Calculated properties

Crystal, Symmetry, System, Functional, Result
monoclinic Nb1 O6 Sn1 Ta1, Cm, -, SevenNet-l3i5 (machine-learned potential), ω_max(Γ) of the simulation cell 795.5 1/cm
Hf3 Si1, -, "(100)-cut slab, ≈11-Å-thick layer", r2SCAN, calculated E_gap 0.00 eV
(010)-oriented monoclinic In3 La2 Te6 Y1 surface, C2/m, slab thickness = 20.0 Å, BEEF-vdW, E_vac − E_VBM 3.91 eV
(110)-oriented cubic Ba1 Zn1 surface, Pm-3m, slab thickness = 11.3 Å, PBEsol, density of electronic states g(E) within roughly 0.2 eV on either side of the Fermi level 0.852 states/eV per atom